According to r²SCAN+rVV10, the (001) face of BeCu<sub>3</sub>Te<sub>4</sub> (#121) has a WF of 5.38 eV.
At the GGA-PBEsol level, BiCrTb<sub>3</sub>Nd<sub>3</sub>Te (#174) shows a ρ of 8.48 g/cm3, an energy above the convex hull of competing phases of 114 meV/atom and an electronic density of states at the Fermi level N(E<sub>F</sub>) of 0.99 per eV per atom.